Compound & Case & Theory & Remark & q for all EF within the Si band gap [e] \\
\hline
interstitial oxygen near the interface between SiO₂ and Si(110) & 1.2 Å into the Si from interface 2, bonded to 2 Si at charge 0, bonded to 2 Si at charge -2 & TASK & one site in one model; shallow levels aren't counted & 0.00 \\
regular Hf atom (as a self-trapping site) near the interface of HfO2/SiO2 on Si(001) & 0.7 Å into the amorphous SiO2 from interface 2, the first interface of SiO2 with HfO2, at a site bonded to 5 O & HSE & one site in one model; shallow levels aren't counted & 0.00 \\
interstitial O near the interfaces of Hf₀.₅Zr₀.₅O₂ over SiO₂ on Si(001) & 0.9 Å into the amorphous SiO2 from interface 1, the upper (001) face of Si against SiO2, bonded to 2 Si at charge +1, bonded to 2 Si at charge -2 & r²SCAN & one site in one model; shallow levels aren't counted; the defect moves or rebonds away from this site; its depth differs with its charge & -2 \\
N_Si–H complex near the Si(001)/HfO₂ interface & 2.1 Å into the Si from interface 1, the upper (001) face of Si against HfO2 & TASK & one site in one model; shallow levels aren't counted; includes a wider rearrangement of the stack & 0.00 \\